Computed values

Compound	Symmetry	Theory	Remark	ΔH_mix relative to KSn2Se4 (Cm) and KSn2S4 (Cm) [meV/atom]
K2Sn4Se5S3	P1	LC-ωPBE	doubtful: it includes the strain energy of another functional's geometry	4.55